Calculated properties

* amorphous Si<sub>3</sub>N<sub>4</sub> with surface densities of 4.3 NH<sub>2</sub> and 4.3 NH per nm², (2,4-dimethylpentadienyl)(ethylcyclopentadienyl)ruthenium adsorbed on a full inhibitor layer of acetic acid (bound by AcOH + NH2* → C2H3O2* + NH3; 4.3 per nm²), 1.16 nm² cell, gas at 10 Pa: transition-state theory on r2SCAN+rVV10 (remark: not checked against measurements; one patch of a glass that a learned potential made; the slab has a lower form; with estimated vibrations) log10(equilibrium coverage) of the molecularly adsorbed species at 250 °C, as a fraction of sites and with reactions neglected -6.6
* clean Ru(0001), MoO2Cl2 adsorbed on a full inhibitor layer of aniline (bound by aniline → C6H6N* + ½ H2; 1.9 per nm²), less one molecule per cell,, 1.57 nm² cell, gas at 10 Pa: transition-state theory on r2SCAN+rVV10 (remark: not checked against measurements; with estimated vibrations) log10(equilibrium coverage) of the molecularly adsorbed species at 400 °C, as a fraction of sites and with reactions neglected 0.0
* clean W(110), bis(cyclopentadienyl)dimethylhafnium adsorbed on a full inhibitor layer of aniline (bound by aniline → C6H6N* + ½ H2; 2.0 per nm²), 1.48 nm² cell, gas at 10 Pa: transition-state theory on optB88-vdW//r2SCAN+rVV10 (remark: not checked against measurements; with estimated vibrations) log10(equilibrium coverage) of the molecularly adsorbed species at 250 °C, as a fraction of sites and with reactions neglected -4.9
* amorphous TiO2 with 4.1 OH per nm², tetrakis(dimethylamido)hafnium adsorbed on a full inhibitor layer of pyridine (bound by pyridine + H* → C5H6N*; 1.4 per nm²), less one molecule per cell,, 1.46 nm² cell, gas at 10 Pa: transition-state theory on optB88-vdW//r2SCAN+rVV10 (remark: not checked against measurements; one patch of a glass that a learned potential made; with estimated vibrations) log10(equilibrium coverage) of the molecularly adsorbed species at 250 °C, as a fraction of sites and with reactions neglected 0.0
* clean Cu(111), (cyclopentadienyl)tris(dimethylamido)hafnium adsorbed on a full inhibitor layer of HCOOH (bound by HCOOH → CHO2* + ½ H2; 6.7 per nm²), less one molecule per cell,, 1.48 nm² cell, gas at 10 Pa: transition-state theory on optB88-vdW//r2SCAN+rVV10 (remark: not checked against measurements; the inhibitors move aside, over an unknown barrier; with estimated vibrations) log10(equilibrium coverage) of the molecularly adsorbed species at 250 °C, as a fraction of sites and with reactions neglected -3.8
* a-Al<sub>2</sub>O<sub>3</sub> with an OH site density of 7.2 sites/nm², MoOCl4 adsorbed on a full inhibitor layer of ethanol (bound by EtOH + OH* → C2H5O* + H2O; 5.4 per nm²), 1.11 nm² cell, gas at 10 Pa: transition-state theory on rev-vdW-DF2//r2SCAN+rVV10 (remark: not checked against measurements; one patch of a glass that a learned potential made; the slab has a lower form; with estimated vibrations) log10(equilibrium coverage) of the molecularly adsorbed species at 400 °C, as a fraction of sites and with reactions neglected -9.9
* a-SiO<sub>2</sub> with an OH site density of 4.1 sites/nm², HfCl4 adsorbed, 1.45 nm² cell, gas at 10 Pa: transition-state theory on HSE06-D3(BJ)//r2SCAN+rVV10 (remark: not checked against measurements; one patch of a glass that a learned potential made; the slab has a lower form) log10(equilibrium coverage) of the molecularly adsorbed species at 250 °C, as a fraction of sites and with reactions neglected -1.3
* clean Mo(110), 1,2,4-triazole adsorbed, 1.12 nm² cell, gas at 10 Pa: transition-state theory on optB88-vdW//r2SCAN+rVV10 (remark: not checked against measurements) log10(equilibrium coverage) of the molecularly adsorbed species at 250 °C, as a fraction of sites and with reactions neglected 0.0
* bare C54-TiSi2(001), tricarbonyl(2,3-dimethylbutadiene)ruthenium adsorbed, 1.57 nm² cell, gas at 10 Pa: transition-state theory on r2SCAN+rVV10 (remark: not checked against measurements; the slab has a lower form) log10(equilibrium coverage) of the molecularly adsorbed species at 250 °C, as a fraction of sites and with reactions neglected 0.0
* clean TiN(100) surface, ZrCl4 adsorbed on a full inhibitor layer of butanethiol (bound by BuSH → C4H9S* + ½ H2; 5.6 per nm²), 1.78 nm² cell, gas at 10 Pa: transition-state theory on optB88-vdW//r2SCAN+rVV10 (remark: not checked against measurements; the reference layer relaxed to a lower form; with estimated vibrations) log10(equilibrium coverage) of the molecularly adsorbed species at 250 °C, as a fraction of sites and with reactions neglected -9.0
* hydroxylated (-111) surface of monoclinic HfO<sub>2</sub> with terminal and bridging OH coverages of 2.3 and 2.3 nm⁻², respectively, MoO2Cl2 adsorbed, 1.31 nm² cell, gas at 10 Pa: transition-state theory on r2SCAN+rVV10 (remark: not checked against measurements) log10(equilibrium coverage) of the molecularly adsorbed species at 250 °C, as a fraction of sites and with reactions neglected 0.0
* a-Ta<sub>2</sub>O<sub>5</sub> with an OH site density of 4.7 sites/nm², tricarbonyl(trimethylenemethane)ruthenium adsorbed on a full inhibitor layer of (dimethylamino)trimethylsilane (bound by SiMe3(NMe2) + H* → SiC3H9* + C2H7N; 3.9 per nm²), 1.27 nm² cell, gas at 10 Pa: transition-state theory on HSE06-D3(BJ)//r2SCAN+rVV10 (remark: not checked against measurements; one patch of a glass that a learned potential made; the slab has a lower form; with estimated vibrations) log10(equilibrium coverage) of the molecularly adsorbed species at 250 °C, as a fraction of sites and with reactions neglected -9.0
* bare Pt(111), HfCl4 adsorbed on a full inhibitor layer of (dimethylamino)trimethylsilane (bound by SiMe3(NMe2) → SiC5H14N* + ½ H2; 1.8 per nm²), 1.67 nm² cell, gas at 10 Pa: transition-state theory on optB88-vdW//r2SCAN+rVV10 (remark: not checked against measurements; it binds more strongly between the inhibitors; rates may be too high at low temperature; with estimated vibrations) log10(equilibrium coverage) of the molecularly adsorbed species at 250 °C, as a fraction of sites and with reactions neglected -7.7
* hydroxylated ZrO<sub>2</sub>(-111) in the monoclinic phase, with 4.5 bridging OH/nm², trichloro(cyclopentadienyl)hafnium adsorbed, 1.33 nm² cell, gas at 10 Pa: transition-state theory on r2SCAN+rVV10 (remark: not checked against measurements; includes a rearrangement of the surface) log10(equilibrium coverage) of the molecularly adsorbed species at 250 °C, as a fraction of sites and with reactions neglected 0.0